Computed values

When O-vacancy defect near the interface between Al₂SiO₅ and GaN(0001) (GaN(0001) Ga-face/amorphous Al₂SiO₅, interface 1, 5.0 Å into the Al₂SiO₅, site with 2 Al + 1 Si nearest neighbours) is calculated with DFT (r2SCAN) (remark: one site in one model; one charge is only metastable; not converged with the cell's size; a lower structure may be missing; the same calculation in HSE06 missed its lab check), the E(+2/+1) − E_V, with E_V of GaN is 2.69 eV.

We ran BEEF-vdW on rev-vdW-DF2 geometries on an ordered monolayer of the carboxylic acid C7HF5O2 (R-COOH → RCOO* + ½ H2, R = pentafluorophenyl) on bare Ta(110) (4.35 molecules per nm², 2 per cell) (remark: this kind of calculation missed its lab check; such changes were mostly too negative; a carboxylate has bent over, and binds through its carbon too) and found that its overlayer-induced change in work function ΔW is 0.57 eV.